First-principles data

| Crystal | System | Method | Remark | Total energy referenced to the bulk monoclinic (P21/c) crystal and isolated H2O molecules at T = 0 K [meV per cation] | Bulk energy difference ΔE, parent phase minus monoclinic (P21/c) phase [meV per cation] |
|---|---|---|---|---|---|
| Pca2_1 HfO2 (110) slab in vacuum (8 cation layers) | polar axis c, with 3 H2O taken up on each face per 36 Å² cell | r2SCAN+rVV10 | not checked against measurements | -46.1 | 44.8 |